formula & space group & system & theory & E$_{vac}$ − E$_{VBM}$ [eV] \\
\hline
MgZnO$_2$ & P4/mmm, No. 123 & (110)-oriented surface, film thickness 10.6 Å & r2SCAN meta-GGA & 4.64 \\